First-principles data

With harmonic transition-state theory on r2SCAN+rVV10//rev-vdW-DF2, we obtain for the reaction Rh(Me-amd)(CO)2* → Rh(Me-amd)(CO)* + CO* on Rh(111) precovered with 11.4 Al per nm² (1.57 nm² cell, Me-amd: N,N'-dimethylacetamidinate) (remark: the same calculation in rev-vdW-DF2 missed its lab check on clean surfaces' barriers; the surface itself rearranges; the layer rearranges into a higher form than its reference, and a lower one may exist; an adsorbed state may be short-lived; it may split as it lands; the layer has a lower arrangement that the search missed; the barrier may be far too high, as the path may not begin at the reactant's lowest pose; the search may have missed a lower arrangement of the layer; only an estimate, as no saddle converged; the slab's lower magnetic state isn't used; may be too fast, as any rise to the separated fragments isn't counted) a log10 k_fwd (s⁻¹) at 200 °C of 7.1, a log10 k_fwd (s⁻¹) at 300 °C of 8.0 and a log10 k_fwd (s⁻¹) at 400 °C of 8.7.
Calculations on the reaction RuCp2* + O* → Ru(Cp)* + cyclo[CH(O)CHCHCHCH]* on Ru(10-15) precovered with 8.9 O per nm² (A = 1.69 nm²) with harmonic transition-state theory on optB88-vdW//rev-vdW-DF2 (remark: the same calculation in rev-vdW-DF2 missed its lab check on clean surfaces' barriers; the layer rearranges into a higher form than its reference, and a lower one may exist; an adsorbate's ring lies on the surface, and has nearly left its metal; the layer rearranges into a lower form than its reference; the layer has a lower arrangement that the search missed; the barrier may be far too high, as the path may not begin at the reactant's lowest pose; the search may have missed a lower arrangement of the layer; the barrier may be too low, as DFT didn't follow the whole path; a lower path may have been missed; only an estimate, as no saddle converged; may be too fast, as any rise to the separated fragments isn't counted) yield a log10 of the forward rate constant in s⁻¹ at 200 °C, per site at unit coverages of -10.5, a log10 of the forward rate constant in s⁻¹ at 300 °C, per site at unit coverages of -6.3 and a log10 of the forward rate constant in s⁻¹ at 400 °C, per site at unit coverages of -3.4.
Calculations on the reaction Ir(cod)(Cp)* → Ir(Cp)* + cod* on Ir(211) precovered with 7.7 O per nm² (1.82 nm² cell, cod: 1,5-cyclooctadiene) with harmonic transition-state theory on rev-vdW-DF2 (remark: this method missed its lab check on clean surfaces' barriers; may be too fast, as any rise to the separated fragments isn't counted) yield a log10 k_fwd (s⁻¹) at 200 °C of -4.7, a log10 k_fwd (s⁻¹) at 300 °C of -1.4 and a log10 k_fwd (s⁻¹) at 400 °C of 0.9.